Simulation summary

Q: What does DFT-r2SCAN give for Ni2PdTe2 (space group C2/c)?
A: The volume per atom is 17.9 Å³ per atom.